First-principles data

compound & space group & theory & average volume per atom [Å³ per atom] \\
\hline
Cs2HI & P4/mbm & r²SCAN & 43.1 \\